Simulation summary

AgRbAsCl6 (space group C2) by HSE06 hybrid DFT (remark: doubtful: the average over energy may be far from the value at the Fermi level itself, and can even change the other way) → electronic density of states near the Fermi level (within about 0.2 eV) 0.523 states/eV per atom
Pr-Fe compound PrFe2 (space group Fd-3m) by DFT-LDA (remark: doubtful) → electronic density of states near the Fermi level (within about 0.2 eV) 2.602 states/eV per atom, spin polarization ratio near the Fermi energy -69.79 %, largest local magnetic moment (spin contribution) 1.839 μ_B
CaGa2Si2 (calcium gallium silicide) (space group P63/mmc), with the lattice vectors of CaAl2Si2 by HSE06 hybrid DFT (remark: doubtful) → electronic density of states near the Fermi level (within about 0.2 eV) 0.174 states/eV per atom
ZnBiTe (space group Pmn21), on the lattice of NiBiTe by r2SCAN+rVV10 (remark: doubtful) → electronic density of states near the Fermi level (within about 0.2 eV) 0.387 states/eV per atom